SiCN2 (space group Pmn21, no. 31) by PBEsol+D3 (remark: doubtful: it includes the strain energy of another functional's geometry) => energy of mixing from CN and SiN in the Pnnm structure 260.3 meV/atom